First-principles data

## Sc2PdAg (Fm-3m)
r2SCAN results
energy of formation: -0.60 eV/atom

## Na2In3Br5 (C2/m)
PBEsol results
energy of formation: -1.07 eV/atom

## triclinic La3YAg4Te8 (P1)
MACE-MPA-0+D3(BJ) (machine-learned potential) results
energy of formation: -0.95 eV/atom

## monoclinic Mg8SeSTe6 (Pm)
TPSS results
energy of formation: -1.04 eV/atom

## monoclinic BeHgZn3S3Te2 (Cm)
optPBE-vdW results
energy of formation: -0.56 eV/atom

## Mg2HgZn3Te6 (P3m1)
AM05 results
remark: doubtful: it includes the strain energy of another functional's geometry
energy of formation: -0.49 eV/atom

## monoclinic Mg3Zn3S2Te2Se2 (Cm)
vdW-DF2 results
energy of formation: -1.02 eV/atom

## cubic Cu3Ti (Fm-3m)
WC results
energy of formation: -0.08 eV/atom

## SrCaMg4Zn2Sn2 (Amm2)
PBEsol results
energy of formation: -0.33 eV/atom

## monoclinic LaYLuF3Br6 (Cm)
rVV10 results
energy of formation: -2.85 eV/atom

## orthorhombic Sr2HfSe4 (Pbam)
rev-vdW-DF2 results
remark: doubtful: it includes the strain energy of another functional's geometry
energy of formation: -1.78 eV/atom

## BaAg2Ga3 (P6/mmm)
r2SCAN+D3(BJ)-ATM results
energy of formation: -0.28 eV/atom

## orthorhombic Pt2CuLi (Pmmm)
WC results
energy of formation: -0.27 eV/atom

## rhombohedral MgZn2Be3As3H3 (R3)
PET-OMat-S (machine-learned potential) results
energy of formation: 0.03 eV/atom

## cubic TaRuCoMg (F-43m)
PET-OMat-S (machine-learned potential) results
energy of formation: -0.26 eV/atom

## orthorhombic W2V2CN3 (Cmmm)
PET-OMat-S (machine-learned potential) results
energy of formation: -0.38 eV/atom

## orthorhombic SrCaMg4Si2Sn2 (Amm2)
r2SCAN results
energy of formation: -0.39 eV/atom

## cubic MgZn3Se4 (P-43m)
HSE06 results
energy of formation: -1.00 eV/atom

## CsKSb2SSe3 (P1)
PET-OMAD-S (machine-learned potential) results
energy of formation: -0.68 eV/atom

## Ta2W5 (I4/mmm)
rev-vdW-DF2 results
remark: doubtful: it includes the strain energy of another functional's geometry
energy of formation: -0.06 eV/atom

## tetragonal In3Al2P5 (I-4m2)
rev-vdW-DF2 results
energy of formation: -0.36 eV/atom

## tetragonal Li2AlGaSe4 (I-4)
HSE06 results
energy of formation: -1.14 eV/atom

## rhombohedral Li2MgZnN2 (R3m)
LDA results
energy of formation: -0.85 eV/atom

## rhombohedral Y2AsTe (R-3m)
PBEsol results
energy of formation: -1.57 eV/atom

## Ti2WIn (P4/mmm)
r2SCAN-L results
energy of formation: -0.18 eV/atom

## rhombohedral Ti3WC3N (R3m)
HSE06 results
remark: doubtful: it includes the strain energy of another functional's geometry
energy of formation: -0.99 eV/atom

## monoclinic Ti4RuIrSi4 (C2/m)
PET-MAD-S 1.6 (machine-learned potential) results
energy of formation: -0.83 eV/atom

## tetragonal Au5Al (P4/mmm)
r2SCAN results
energy of formation: -0.14 eV/atom

## tetragonal Sc3Ni2Zn (P4/mmm)
r2SCAN results
energy of formation: -0.46 eV/atom

## tetragonal PtNi2Co3 (P4/mmm)
r2SCAN+rVV10 results
energy of formation: 0.00 eV/atom

## orthorhombic Y4Se3O4 (Amm2)
MACE-MPA-0 (machine-learned potential) results
energy of formation: -2.91 eV/atom

## hexagonal CoSiN2 (P63/mmc)
PBEsol results
energy of formation: 0.07 eV/atom